Compound & System & Theory & Transition-state B–O bond length for the bond being broken [Å] & Rigid-slab imaginary frequency at the first-order saddle point, given as a positive number [cm-1] & Transition-state net Bader charge of the adsorbate [e] & ZPE correction to the forward barrier [eV] \\
\hline
acac-release step BHOC(CH3)(CHC(CH3)(O))* ⟶ acac* + BH* at the Co(0001) surface & acac: acetylacetonate & rev-vdW-DF2 & 1.85 & 321 & -1.07 & -0.04 \\